Simulation summary

Cu Σ5(210) GB + O_i (site 1, ×2 cell) was studied in r2SCAN meta-GGA, where its average segregation energy per defect equals -1.17 eV, its specific grain-boundary energy equals 0.351 J/m², its GB excess volume equals 0.550 Å and its specific resistance γR equals 0.6137 fΩ m². a Σ13(320) Mo grain boundary with S substituted at both the loose and tight sites was studied in r²SCAN (our DFT code, on a learned potential's structure), where its specific resistance γR equals 1.021 fΩ m². Within PET-MAD (a learned potential), oxygen on V(110) at +4.3% strain is found to have an O chemisorption energy at 1/4 ML of -6.39 eV, a differential O adsorption energy from 1/4 to 1/2 ML of -5.94 eV, an adsorption energy of oxygen on increasing the coverage from 1/2 to 1 ML of -5.04 eV and an ω⊥ of adsorbed O at θ = 1/4 ML of 510 1/cm. Within PET-MAD (a learned potential), the S-doped Cu Σ5(100) twist GB (interstitial site 1) is found to have an average segregation energy per defect of -0.242 eV, a specific grain-boundary energy of 0.699 J/m² and a GB excess volume of 0.591 Å. In_Si at the a-Ti0.50Si0.50/Si contact (sample 1, plane 3, site 4, neighbours: 1 Ti, 4 Si) was studied in PET-MAD (a learned potential, unrelaxed), where its segregation energy relative to the bulk equals -0.782 eV. Within BEEF-vdW (VASP), atomic oxygen on the Ti monolayer supported on Hf(0001) is found to have an O chemisorption energy at 1/4 ML of -6.02 eV, a work function change at 1/4 ML of 0.03 eV and an ω⊥ of adsorbed O at θ = 1/4 ML of 423 1/cm. a Σ3(111) grain boundary in Cu, second form, with C in hole 1 and its roomy atom taken out and S for its tight atom, in a 4-fold cell was studied in r²SCAN (our DFT code, on a learned potential's structure, mesh ang: 32), where its average segregation energy per defect equals -0.343 eV and its specific grain-boundary energy equals 0.182 J/m². Pb hopping along O-Si⁴⁺-S(for O) at a Si(110)/SiO2 interface, model A (around 8: Si-O-Si 129° and 153°) at -0.1% strain was studied in PET-MAD (a learned potential), where its formation energy with the atom's chemical potential taken in crystalline Si equals 2.58 eV and its E_final − E_initial for the jump equals 0.187 eV. Within LDA (CP2K, on a learned potential's structure), the (111) twist grain boundary (Σ7) of pure Cu is found to have a specific resistance γR of 0.1006 fΩ m². a Σ9(114) grain boundary in Cu with S in hole 1 and O in hole 2 and O for its tight atom was studied in PET-MAD (a learned potential), where its average segregation energy per defect equals -0.186 eV, its specific grain-boundary energy equals 0.355 J/m² and its GB excess volume equals 1.46 Å. Within CCSD(T) at the basis limit, the insertion of SiF2 into the H3Ge–OSiH3 bond is found to have a BE of the complex of 42.78 kJ mol⁻¹, an energy of the insertion transition state relative to the free reactants of -12.54 kJ mol⁻¹ and a ΔEr of -251.74 kJ mol⁻¹. the carbon jump along Si(IV)-O-Si(IV) in amorphous SiO2 with a single O vacancy (across bridge 40, Si-O-Si bond angle of 150°) was studied in PET-MAD (a learned potential), where its E_final − E_initial for the jump equals 0.0172 eV and its migration barrier height ΔEm equals 0.235 eV. As substituting for Si in the film (site 2, 1 Ge and 3 Si neighbors) of the amorphous Ti0.50(Si,Ge)0.50/Si0.5Ge0.5 contact (sample 7) was studied in PET-MAD (a learned potential, unrelaxed), where its segregation energy relative to the bulk equals -0.342 eV. Within the mean of r²SCAN and BEEF-vdW, oxygen on a monolayer of Cu on Ru(0001) is found to have an O chemisorption energy at 1/4 ML of -1.93 eV, a differential O adsorption energy from 1/4 to 1/2 ML of -0.783 eV, an adsorption energy of oxygen on increasing the coverage from 1/2 to 1 ML of 0.742 eV, a work function change at 1/4 ML of 0.88 eV, an ω⊥ of adsorbed O at θ = 1/4 ML of 407 1/cm and a layer inversion energy for the two outermost layers under adsorbed oxygen of 0.17 eV per atom. Within r²SCAN (VASP, on a learned potential's structure, mesh ang: 32), the O-segregated Σ13(134) molybdenum grain boundary (interstitial position 2) is found to have an average segregation energy per defect of -2.48 eV and a specific grain-boundary energy of 0.366 J/m². O/Ni(111) (ε = +2%) was studied in r²SCAN (our DFT code, four layers), where its O chemisorption energy at 1/4 ML equals -2.70 eV and its work function change at 1/4 ML equals 0.93 eV. the HF reaction at F2Si in the hydrogen-capped cyclic Si2O2 cluster was studied in CCSD(T) at the basis limit, where its activation barrier equals 0.511 eV and its ΔE_rxn equals -1.732 eV. a Σ17(223) grain boundary in Ir with H in hole 2 and C in hole 3 and N for its roomy atom and P for its tight atom was studied in LDA (CP2K, unrelaxed, minimal basis), where its specific resistance γR equals 0.5966 fΩ m². Within PET-MAD (a learned potential), Si hopping along Si⁰-C(for Si¹⁺)-CH2(for O) at a Si(110)/SiO2 interface, model A (entry 46: Si-Si 2.36 Å, Si-O-Si 146°) at +1.4% strain is found to have an E_final − E_initial for the jump of -0.540 eV and a migration barrier height ΔEm of 0.966 eV. Within PET-MAD (a learned potential), a Σ5(310) grain boundary in tungsten with silicon segregated to interstitial site 1 is found to have an average segregation energy per defect of -2.04 eV and a GB excess volume of 0.800 Å. Within r2SCAN meta-GGA, P for Si in plane 3 (site 3, with 4 Si as neighbours) at a contact of amorphous Co0.50Si0.50 on Si, sample 2 is found to have a V_doped − V_undoped of 0.0846 Å^3, a post-dopant-removal residual energy of 0.00032 eV and a magnitude of the volume change remaining once the dopant is removed of 0.53 Å^3. the insertion of AlH into the H3Ge–OH bond was studied in CCSD(T) (Psi4, jul-cc-pV(D+d)Z), where its BE of the complex equals 45.68 kJ mol⁻¹, its energy of the insertion transition state relative to the free reactants equals -12.69 kJ mol⁻¹ and its ΔEr equals -235.09 kJ mol⁻¹. Within PET-MAD (a learned potential), Cu hopping along Si⁰-Si³⁺-S(for O) at a Si(111)/SiO2 interface, model E (entry 33: Si-Si 2.43 Å, Si-O-Si 131°) is found to have an E_final − E_initial for the jump of -0.255 eV and a migration barrier height ΔEm of 0.0403 eV. N hopping along Sn(for Si⁰)-Si¹⁺-S(for O) at a Si(111)/SiO2 interface, model A (entry 19: Si-Si 2.30 Å, Si-O-Si 135°) was studied in PET-MAD (a learned potential), where its formation energy with the atom's chemical potential taken in crystalline Si equals 0.508 eV and its migration barrier height ΔEm equals 0.618 eV. Within BEEF-vdW (Quantum ESPRESSO, free layers: 2, layers: 4), oxygen on Sc(0001) at -4% strain is found to have an O chemisorption energy at 1/4 ML of -6.09 eV, a work function change at 1/4 ML of 0.14 eV and an ω⊥ of adsorbed O at θ = 1/4 ML of 344 1/cm. S_Si at the a-Co0.50Si0.50/Si contact (sample 2, plane 2, site 4, neighbours: 1 Co, 4 Si) was studied in r²SCAN (VASP, relaxed, force limit: 0.01), where its segregation energy relative to the bulk equals -1.64 eV, its electron Schottky barrier shift ΔφBn equals -0.550 eV and its V_doped − V_undoped equals 5.56 Å^3. Within BEEF-vdW (VASP), oxygen on the (111) face of thorium is found to have an O chemisorption energy at 1/4 ML of -5.34 eV, a work function change at 1/4 ML of -0.0055 eV and an ω⊥ of adsorbed O at θ = 1/4 ML of 341 1/cm. O/Pd(1 ML)/Au(111) (1000 L O2 dosed at 200 K) was studied in kinetic Monte Carlo on r²SCAN (our DFT code), where its O* coverage equals 0.26 ML. Within BEEF-vdW (Quantum ESPRESSO), O2 interacting with the Co(0001) slab carrying 1/2 ML of chemisorbed oxygen is found to have a barrier to O2 dissociation of 0.35 eV and an adsorption energy of dissociatively adsorbed O2 of -1.88 eV. Within PET-MAD (a learned potential, unrelaxed), the In-doped a-Mo0.33Si0.67/Si contact (sample 3, dopant on Si site 4 in the film, coordination 4 Mo + 2 Si) is found to have a segregation energy relative to the bulk of -0.102 eV. CF2 exchanging with F3Si-OSiF3 was studied in OrbMol (a learned potential, on PBE0 structures), where its activation barrier equals 1.631 eV and its ΔE_rxn equals -0.233 eV. Within PET-MAD (a learned potential), oxygen on +3%-strained Mo_ML/Tc(0001) is found to have an O chemisorption energy at 1/4 ML of -5.61 eV, a differential O adsorption energy from 1/4 to 1/2 ML of -5.18 eV, an adsorption energy of oxygen on increasing the coverage from 1/2 to 1 ML of -4.76 eV and an ω⊥ of adsorbed O at θ = 1/4 ML of 528 1/cm.